V_O–H complex near the a-Al2O3/a-InGaZnO4 interface, in the amorphous Al2O3, 0.4 Å away from interface 2 by HISS (remark: one site in one model; includes a wider rearrangement of the stack; an unsure charge correction; a lower structure may be missing; the passivant doesn't stay bonded at the defect; not checked against measurements) -> passivation reaction energy (negative if exothermic) exchanging atoms with H2 molecules (Fermi level at mid-gap of amorphous InGaZnO4) -2.66 eV
C dangling bond (backed by three Si) with added H near the interface of nitrided SiO2 on the polar faces of 4H-SiC, 1.0 Å into the 4H-SiC from interface 2, the C face, (000-1), of 4H-SiC against nitrided SiO2 by HISS (remark: one site in one model; a lower structure may be missing; the same calculation in HSE06 missed its lab check) -> passivation reaction energy (negative if exothermic) exchanging atoms with H2 molecules (Fermi level at mid-gap of 4H-SiC) -2.08 eV
Si dangling bond (backed by two Si and one O) with added H near the interface of HfO2/nitrided SiO2 on Si(001), interface 4 (lower Si(001) face in contact with SiO2), 0.4 Å into the Si by DFT-HSE06 (remark: one site in one model; a lower structure may be missing; this method missed its lab check) -> passivation reaction energy (negative if exothermic) exchanging atoms with H2 molecules (Fermi level at mid-gap of Si) -1.38 eV
oxygen vacancy with incorporated hydrogen near the interface of amorphous SiO2 on amorphous InGaZnO4, model 2, in the amorphous InGaZnO4, 1.3 Å away from interface 2 by DFT-r2SCAN (remark: one site in one model; a lower structure may be missing; the passivant doesn't stay bonded at the defect; its depth differs with its charge; not checked against measurements) -> passivation reaction energy (negative if exothermic) exchanging atoms with H2 molecules (Fermi level at mid-gap of amorphous InGaZnO4) -2.11 eV
Al on In's site with added H near the interface of amorphous Al2O3 on amorphous In3GaZn2O8, 0.1 Å into the amorphous Al2O3 from interface 1 by DFT-r2SCAN (remark: one site in one model; includes a wider rearrangement of the stack; not checked against measurements) -> passivation reaction energy (negative if exothermic) exchanging atoms with H2 molecules (Fermi level at mid-gap of amorphous In3GaZn2O8) -1.78 eV
regular Si-Si bond plus added hydrogen in the near-interface region of SiO2-covered Si(001) (model 3), z = 1.6 Å into Si, with z = 0 at interface 1 by DFT-r2SCAN (remark: one site in one model; the passivant doesn't stay bonded at the defect; the defect moves or rebonds away from this site; not checked against measurements) -> passivation reaction energy (negative if exothermic) exchanging atoms with H2 molecules (Fermi level at mid-gap of Si) 0.45 eV
substitutional W at the In site with added H near the interface between amorphous Al2O3 and bixbyite In2O3(001), in the bixbyite In2O3 region, d = 6.6 Å from interface 1 by HISS (remark: one site in one model; the passivant doesn't stay bonded at the defect; an unsure charge correction; not checked against measurements) -> passivation reaction energy (negative if exothermic) exchanging atoms with H2 molecules (Fermi level at mid-gap of bixbyite In2O3) -1.33 eV
N_O with added H near the a-HfO2/a-InGaZn4O7 interface, in the amorphous InGaZn4O7, 6.7 Å away from interface 1 by DFT-r2SCAN (remark: one site in one model; includes a wider rearrangement of the stack; not checked against measurements) -> passivation reaction energy (negative if exothermic) exchanging atoms with H2 molecules (Fermi level at mid-gap of amorphous InGaZn4O7) -1.86 eV
3 H added to a Ga vacancy near the interface of a-Al2O3 deposited on a-InGa3Zn2O8, in the amorphous InGa3Zn2O8, 2.2 Å away from interface 1 by DFT-HSE06 (remark: one site in one model; includes a wider rearrangement of the stack; not checked against measurements) -> passivation reaction energy (negative if exothermic) exchanging atoms with H2 molecules (Fermi level at mid-gap of amorphous InGa3Zn2O8) -6.44 eV
Al_In with added H near the a-HfO2/a-In2O3 interface, in the amorphous In2O3, 0.3 Å away from interface 1 by DFT-HSE06 (remark: one site in one model; not checked against measurements) -> passivation reaction energy (negative if exothermic) exchanging atoms with H2 molecules (Fermi level at mid-gap of amorphous In2O3) -2.16 eV
Si vacancy with added 2 H near the interface of Si3N4 on Si(001), z = 3.8 Å into Si, with z = 0 at interface 1 by DFT-r2SCAN (remark: one site in one model; the defect moves or rebonds away from this site; includes a wider rearrangement of the stack; the carrier is trapped on other atoms nearby; not checked against measurements) -> passivation reaction energy (negative if exothermic) exchanging atoms with H2 molecules (Fermi level at mid-gap of Si) -1.07 eV
As dangling bond (backed by one Al, one Ga and one In) with added H near the interface of Al2O3 on As-terminated In0.5Ga0.5As(001), 1.1 Å deep in In0.5Ga0.5As, interface 1, top As-terminated In0.5Ga0.5As(001)/Al2O3 interface by DFT-HSE06 (remark: one site in one model; a lower structure may be missing; not checked against measurements) -> passivation reaction energy (negative if exothermic) exchanging atoms with H2 molecules (Fermi level at mid-gap of In0.5Ga0.5As) -0.24 eV